We ran r²SCAN+rVV10 on the reaction [C5H6O2]H* + CoCp2 → [C5H6O2]Co(C5H5)* + CpH (CoCp2 = bis(cyclopentadienyl)cobalt) at a full inhibitor layer of acetylacetone (enol) (bound by Hacac → C5H7O2* + ½ H2; 2.5 per nm²), less one molecule per cell, on bare Ru(0001) (1.57 nm² cell) (remark: not checked against measurements; a structure isn't fully relaxed; from a constrained structure, not a true saddle) and found that its transition-state level, with the zero of energy at the separated reactants is 1.28 eV and its ETS − EIS, with the adsorbed state as initial state (IS) is 2.40 eV.